DFT results

intermetallic NbBe12 [I4/mmm, #139]
functional: r²SCAN
elastic constant (C11): 388 GPa
elastic constant (C12): -14.8 GPa
elastic constant (C13): 58.5 GPa
elastic constant (C33): 261 GPa
elastic constant (C44): 157 GPa
elastic constant (C66): 133 GPa

Zr3RhIr2Al3 [P-62m]
functional: r²SCAN
elastic constant (C11): 255 GPa
elastic constant (C12): 114 GPa
elastic constant (C13): 153 GPa
elastic constant (C33): 194 GPa
elastic constant (C44): 91.6 GPa

yttrium titanium tantalate (YTiTaO6) [P21/c, #14]
functional: r²SCAN
elastic constant (C11): 313 GPa
elastic constant (C12): 149 GPa
elastic constant (C13): 96.4 GPa
elastic constant (C22): 315 GPa
elastic constant (C23): 117 GPa
elastic constant (C33): 218 GPa

sodium manganese fluoride NaMnF4 [P21/c, #14]
functional: r2SCAN+U
elastic constant (C11): 70.0 GPa
elastic constant (C12): 45.9 GPa
elastic constant (C13): 33.2 GPa
elastic constant (C22): 81.5 GPa
elastic constant (C23): 46.0 GPa
elastic constant (C33): 95.5 GPa